Calculated properties

- the reaction SiH2F2* → SiH2F* + F* on Mo(111): optB88-vdW//rev-vdW-DF2 (remark: not checked against measurements) energy change of the surface reaction, each species adsorbed on its own -1.02 eV
- the reaction CH2C* + O* → CHC* + OH* on Ru(10-15): r2SCAN+rVV10//rev-vdW-DF2 (remark: not checked against measurements) energy change of the surface reaction, each species adsorbed on its own -0.12 eV
- a-SiO2 (4.1 OH/nm²), reaction [CH3O3S]* + Ru(EtCp)2 → EtCp* + [CH3O3S]Ru(EtCp) (Ru(EtCp)2 = bis(ethylcyclopentadienyl)ruthenium) at a full inhibitor layer of methanesulfonic acid (bound by MeSO3H + OH* → CH3SO3* + H2O; 3.4 per nm²), 1.45 nm² cell: HSE06-D3(BJ)//r2SCAN+rVV10 (remark: not checked against measurements; one patch of a glass that a learned potential made; the slab has a lower form) reaction energy from the separated reactants to the adsorbed products 2.18 eV, E(separated products) − E(separated reactants) 2.86 eV
- a-WO3 with 4.1 OH/nm² (W native oxide model), reaction Hf(NMe2)4 → HfC8H24N4(H2)* (in which the surface's O-H bond parts, with what it took from the surface in brackets; Hf(NMe2)4 = tetrakis(dimethylamido)hafnium), 1.46 nm² cell: optB88-vdW//r2SCAN+rVV10 (remark: not checked against measurements; one patch of a glass that a learned potential made) reaction energy from the separated reactants to the adsorbed products -3.56 eV
- loss of one H atom from adsorbed NH3 to the Al/Ir-terminated IrAl(110) surface, leaving NH2* and H*: r2SCAN+rVV10//rev-vdW-DF2 (remark: not checked against measurements) energy change of the surface reaction, each species adsorbed on its own -0.23 eV
- otherwise H-covered Si(001)-2×1, reaction Br* + H* → HBr(g) (recombinative desorption) at the two atoms of one dimer (Si-Br and Si-H), 2.36 nm² cell: HSE06-D3(BJ)//r2SCAN+rVV10 with a ωB97M-V cluster correction (remark: not checked against measurements) ΔE to the non-interacting products (reaction energy) 3.21 eV, ΔE_r to the adsorbed product state, prior to desorption 3.04 eV, desorption energy of the gaseous product 0.18 eV
- a-HfO2 (6.7 OH/nm²), reaction O-H* + HfCl4 → O-HfCl3* + HCl at a full inhibitor layer of butanethiol (bound by BuSH + OH* → C4H9S* + H2O; 3.3 per nm²), less one molecule per cell,, 1.19 nm² cell: r2SCAN+rVV10 (remark: not checked against measurements; one patch of a glass that a learned potential made) reaction energy from the separated reactants to the adsorbed products -1.22 eV
- the reaction Al(CH3CH(CH2)CH3)F2* → Al(CH3CH(CH2)CH3)F* + F* on Al/Ni-terminated NiAl(110): optB88-vdW//rev-vdW-DF2 (remark: this method puts whole depositions too far uphill) energy change of the surface reaction, each species adsorbed on its own 0.77 eV
- elementary step CH3N(CH3)CH2CHN(CH2)CH2* + * → CH2CHN(CH2)CH2* + N(CH3)2* on Si-terminated NiSi2(111): r2SCAN+rVV10//rev-vdW-DF2 (remark: not checked against measurements) energy change of the surface reaction, each species adsorbed on its own -0.96 eV
- dissociation of adsorbed RuF5 into adsorbed RuF4 and adsorbed F on the Ru/Si-terminated (110) surface of CsCl-type RuSi: optB88-vdW//rev-vdW-DF2 (remark: this method puts whole depositions too far uphill) energy change of the surface reaction, each species adsorbed on its own -0.79 eV
- CCHCHCCHO* + O* → CCHCHCCO* + OH* step on the (211) surface of Rh: r2SCAN+rVV10//rev-vdW-DF2 (remark: not checked against measurements; the slab's lower magnetic state isn't used) energy change of the surface reaction, each species adsorbed on its own -0.17 eV
- clean tungsten (110) surface, reaction MeSO3H → O3SMe* + H* (by O-H scission; MeSO3H = methanesulfonic acid), 1.13 nm² cell: rev-vdW-DF2//r2SCAN+rVV10 (remark: not checked against measurements) reaction energy to the adsorbed products relative to the separated reactants (annealed surface) -2.77 eV
- the reaction SiH3CH2CHCH2* → CH2CHCH2* + SiH3* on Co/Si-terminated CoSi(100): r2SCAN+rVV10//rev-vdW-DF2 (remark: not checked against measurements; the slab's lower magnetic state isn't used) energy change of the surface reaction, each species adsorbed on its own -0.30 eV
- otherwise H-terminated 4H-SiC(000-1) with bilayer steps, reaction C2H4(g) → C2H4* (addition to dangling bonds; one C atom bonds to each site) at an atom of a step's edge and the lower terrace's nearest (bare Si and bare C), 2.62 nm² cell: r2SCAN+rVV10 (remark: not checked against measurements) energy change on going from the separated reactants to the product -3.65 eV
- SiBr2I(a) → SiBr2(a) + I(a) on the Si-terminated (10-12) face of NbSi2: rev-vdW-DF2 (remark: not checked against measurements) energy change of the surface reaction, each species adsorbed on its own -0.43 eV
- TiBr4* + AlCl2* -> AlBrCl2* + TiBr3* on γ-TiAl(110) with Al termination: RPBE//rev-vdW-DF2 (remark: this method puts whole depositions too far uphill; may include the slab's own magnetism) energy change of the surface reaction, each species adsorbed on its own 0.05 eV
- CCCC* → CCC* + C* on Al-terminated θ-CuAl2(001): RPBE//rev-vdW-DF2 (remark: not checked against measurements; the surface itself rearranges) energy change of the surface reaction, each species adsorbed on its own 0.06 eV
- hydrogenated amorphous silicon-carbon alloy (a-SiC:H) with 42 at.% H (model composition Si40C44H60), reaction Si-CH3 + HF → Si-F + CH4 of one molecule with one Si-CH3 bond, lowest found in a search over such bonds: r2SCAN on r2SCAN+rVV10 geometries (remark: the same calculation in r2SCAN+rVV10 missed its lab check on reaction energies; the glass is a bond-switching model) ΔE_r (free gas + empty glass → reacted glass + free gaseous byproduct, < 0 if favorable) -2.02 eV
- wurtzite-structure (B4) CoO(0001) with 5.7 bridging OH per nm², standing in for the native oxide of cobalt, reaction HfCl4 → HfCl3* + Cl* at a full inhibitor layer of butanethiol (bound by BuSH + OH* → C4H9S* + H2O; 5.7 per nm²), less one molecule per cell,, 1.40 nm² cell: rev-vdW-DF2//r2SCAN+rVV10 (remark: not checked against measurements; in the adsorbed product the ligand only bridges to the surface; other bonds change too; this method nearly closes the oxide's gap) reaction energy from the separated reactants to the adsorbed products -0.60 eV
- SiBr3CH3* → SiBr3* + CH3* on Si-terminated tetragonal MoSi2(112): rev-vdW-DF2 (remark: not checked against measurements) energy change of the surface reaction, each species adsorbed on its own -1.17 eV
- NiSi(010) surface step CO2(ad) → CO(ad) + O(ad) (Ni/Si-terminated, cell edges b < a < c): rev-vdW-DF2 (remark: not checked against measurements) energy change of the surface reaction, each species adsorbed on its own -0.67 eV
- the reaction AlH(CH3)I* → AlHI* + CH3* on Al/Sc-terminated Al3Sc(111): optB88-vdW//rev-vdW-DF2 (remark: this method puts whole depositions too far uphill) energy change of the surface reaction, each species adsorbed on its own 0.19 eV
- the reaction Zn(C2H5)* → Zn* + C2H5* on Ni(111): RPBE//rev-vdW-DF2 (remark: this method puts whole depositions too far uphill) energy change of the surface reaction, each species adsorbed on its own 0.61 eV
- Cl atom transfer from adsorbed SiClI3 to the Si-terminated (112) surface of tetragonal WSi2, leaving SiI3*: rev-vdW-DF2 (remark: not checked against measurements; an adsorbate has partly split) energy change of the surface reaction, each species adsorbed on its own -1.18 eV